{"compound": "cubic Ga4AsP3(100) surface", "space_group": "P-43m, #215", "method": "r²SCAN", "γ_surf [J m⁻²]": 1.2}
{"compound": "hexagonal Y3MgN2", "space_group": "P6_3/mmc, #194", "method": "r²SCAN", "largest atomic magnetic moment [μ_B]": 0.08, "saturation magnetic polarisation J_s [T]": 0.00, "magnitude of the spin polarisation of the Fermi-level density of states [%]": 0.00}
{"compound": "hexagonal LaZn5", "space_group": "P6/mmm, #191", "method": "RPBE", "ΔE(*Cl) − ΔE(*OH) (GGA-RPBE) [eV]": -0.675}
{"compound": "Sc2TiIr5B2", "space_group": "P4/mbm", "system": "(101) surface", "method": "GGA-PBEsol", "workfunction [eV]": 3.8}